Crystal; Symmetry; Case; Method; Remark; Δρ⊥/ρ0 (orbital, averaged over three axes, Bλ = 100 T·nm) [%]; Δρ⊥/ρ0 (orbital, averaged over three axes, Bλ = 1000 T·nm) [%]; Longitudinal orbital magnetoresistance Δρ/ρ at Bℓ = 100 T nm, averaged over three axes [%]; Longitudinal orbital magnetoresistance Δρ/ρ at Bℓ = 1000 T nm, averaged over three axes [%]
SrCu2As2; I4/mmm; r2SCAN-optimized geometry; LAK + Boltzmann transport with a constant mean free path; not checked against measurements; 0.89; 28; 0.27; 7.3
beta-IrSn4; -; r2SCAN-optimized geometry; r2SCAN + Boltzmann transport with a constant mean free path; not checked against measurements; 5.5; 91; 2.4; 30
Zr5AlSn3; P63/mcm; r2SCAN structure; r2SCAN with spin–orbit coupling + Boltzmann transport with a constant mean free path; not checked against measurements; 4.7; 89; 1.8; 25
W3NiB3; Cmcm; relaxed using the r2SCAN functional, a the shortest axis and c the longest; r2SCAN + Boltzmann transport with a constant mean free path; not checked against measurements; 1.6; 38; 0.67; 15